Compound	Case	Theory	Remark	Result
zinc-blende SiC (3C, F-43m) with 3.12% B substitution on the Si sublattice (1.5×10²¹ dopants/cm³)	periodic neutral impurities, r2SCAN lattice of the undoped host, spin-orbit coupling neglected	r2SCAN meta-GGA	not checked against measurements	shift of the valence band edge on doping (aligned at the host's cores) 0.149 eV; spectral weight kept by the valence band edge 98 %; share of the valence band edge on B 1.4 %; shift of the conduction band edge on doping (aligned at the host's cores) 0.131 eV; spectral weight kept by the conduction band edge 100 %; share of the conduction band edge on B 0.4 %
P-doped amorphous SiO2 (PSG) with eight Si atoms for every P atom (simulation cell Si32P4O74)	reaction P-O + HF → P-F + H-O of one molecule with one P-O bond, lowest located in a site search for this bond type	PBE0-D3(BJ) on r2SCAN+rVV10 geometries	the same calculation in r2SCAN+rVV10 missed its lab check on reaction energies; the glass is a bond-switching model	reaction energy (from the free gas and the empty glass, negative if favourable) -0.57 eV